Calculated properties

We ran r²SCAN+rVV10 on VTeSe4 (P-1) (remark: doubtful: it includes the strain energy of another functional's geometry) and found that its energy of formation is -0.35 eV per atom.
We ran LDA on Mo substituting for V in MgVO3 (Cmcm) (1 in 6) and found that its net spin moment of the cell is 5 μB and its largest spin moment on one atom is 1.113 μB.
When the (001) surface plane of Pd$_2$B (Pnnm) (4.7 Å slab) is calculated with r2SCAN, the density of states within about 0.2 eV of the Fermi level is 0.441 states/eV per atom.
When the neutral aluminum vacancy in Al$_2$Mo$_5$Ti (R$\bar{3}$m) (32-atom simulation cell) is calculated with r2SCAN (remark: doubtful: a label or description may not fit the structure that was computed), the mean outward shift of the defect site's first shell of neighbours is -0.164 Å.
When Ni substituting for Cu (site 3 of 5) in RhPt3Cu12 (P4/mmm) (8.33% Ni) is calculated with TPSS, the density of states within about 0.4 eV of the Fermi level is 0.755 states/eV per atom.
We ran HSE06 on TaNbMo10 (C2/m) and found that its density of states within about 0.4 eV of the Fermi level is 0.425 states/eV per atom and its energy of mixing from TaMo5 and NbMo5 in the P-3m1 structure is -0.012 meV/atom.
When the neutral arsenic vacancy (site 3 of 3) in Al$_4$GaP$_2$As$_3$ (R3m) (70-site supercell, all Δμ = 0 relative to the elemental phases) is calculated with PBEsol (remark: doubtful: this method may have relaxed the cell to another structure than the given one), the defect formation energy is 3.34 eV.
We ran PBEsol on Na$_5$AsO$_4$Te (P4/nmm) and found that its elastic constant C44 is 16.25 GPa, its highest zone-centre vibration of the computed cell is 812.7 cm⁻¹, its Poisson's ratio (Hill average) is 0.299, its longitudinal speed of sound in a polycrystal is 4.215 km/s, its transverse speed of sound in a polycrystal is 2.259 km/s and its elastic Debye temperature is 276.4 K.
When the (10$\bar{1}$1) surface plane of Al$_3$Ga$_3$Y$_2$ (R$\bar{3}$m) (10.4 Å slab) is calculated with r²SCAN+rVV10 (remark: doubtful: it includes the strain energy of another functional's geometry), the surface energy is 1.20 J/m².
When InSbSTe$_2$ (Pm) is calculated with PET-MAD-S 1.6+D3(BJ) (machine-learned potential), the bulk modulus is 33 GPa.
We ran rVV10 on a two-dimensional crystal of TaScO$_4$ (P2/m) (1 monolayer) and found that its calculated smallest direct gap is 3.438 eV.
We ran r2SCAN on Ga5SbAs2Se3 (Pmm2) and found that its transverse speed of sound in a polycrystal is 2.321 km/s and its elastic Debye temperature is 261.8 K.
When the neutral silicon vacancy (site 2 of 2) in keatite (SiO$_2$) (36-atom supercell, Si-rich conditions) is calculated with r2SCAN, the defect formation energy is 16.57 eV.
Experimentally, CaSiO3 (Pm-3m) has a bulk modulus of 232 GPa (cubic perovskite, extrapolated to zero pressure, with K' = 4.8, multiple-anvil P-V-T). We ran HISS on davemaoite (CaSiO$_3$) (Pm$\bar{3}$m) and found that its bulk modulus is 260 GPa.
We ran r2SCAN on the (100) surface of BaPdCuSb2 (P4/nmm) (4.7 Å film) and found that its surface energy is 0.63 J/m².
We ran PET-OMat-S+D3(BJ) (machine-learned potential) on Bi$_2$SSe$_2$ (Cm) and found that its bulk modulus is 35 GPa.